DFT results

HSEsol run on rhombohedral WCl6 [R-3] finished: formation energy from the elements = -0.90 eV atom⁻¹; vs experiment: formation enthalpy -602.5 kJ/mol, or -0.8921 eV/atom (298 K)